r2SCAN+rVV10 predicts that NbSeCl [R3m] has an E_form of -1.32 eV per atom.

r2SCAN meta-GGA gives Ti₃Ni₇As₄ [C2/m] a bulk elastic modulus of 182 GPa.

r2SCAN meta-GGA predicts that Cs₂AgAl₃F₁₂ [R3̄m] has a per-atom electron population of the occupied Cs(5p) states of 5.9, a VBM-referenced center of mass of the occupied Cs 5p partial DOS of -6.76 eV, a per-atom electron population of the occupied Ag(4d) states of 10, a VBM-referenced center of mass of the occupied Ag 4d partial DOS of -0.53 eV, a per-atom electron population of the occupied Al(3p) states of 0.5 and a VBM-referenced center of mass of the occupied Al 3p partial DOS of -6.23 eV.

r2SCAN meta-GGA gives LiSc₂TaN₄ [Fmm2] an electron effective mass m* of 0.49 m_0.

r2SCAN+rVV10 gives K₂Na₂ZnAs₂ [R3̄m] an E_form of -0.53 eV per atom.

r2SCAN+U predicts that MnO(PO₄) [C2/c] has an n-type DOS effective mass of 6.6 m_0, a conduction band effective density of states N_c at 300 K of 4.2e+20 per cm³, an energy distance to the next-lowest conduction band with the same spin orientation of 0.73 eV, an effective mass of a hole (m*_h) of 6.6 m_0, a hole DOS mass m_dh of 8.6 m_0 and a N_v at 300 K of 6.4e+20 per cm³.

r2SCAN+rVV10 gives Cs₃Rb₅H₈ [R3̄m] a shortest Rb–H distance of 2.97 angstrom and a shortest Cs–H distance of 3.10 angstrom.

r2SCAN+U gives VO2 [P1] a N_v at 300 K of 3.5e+20 per cm³, a spacing between the uppermost valence band and the next one of like spin of 0.03 eV and an energy offset to the valence-band maximum of the other spin channel of 1.77 eV.

r2SCAN meta-GGA predicts that FeCoIr₂ [I4/mmm] has a Fe-site μ_spin magnitude (incl. SOC) of 3.10 μ_B and a Co-site μ_spin magnitude (incl. SOC) of 1.88 μ_B.

r2SCAN meta-GGA gives NaLi₂YBi₂ [P3̄m1] an electron effective mass m* of 0.52 m_0.

r2SCAN meta-GGA predicts that Hf₄Co₃Ru [I4/mmm] has a log-log slope of magnetic moment versus volume of 1.63 and an inverse volume compressibility of 164 GPa.

r2SCAN meta-GGA predicts that Y2Sc5Zr [Pbam] has a net spin moment of 0.00 μB per atom.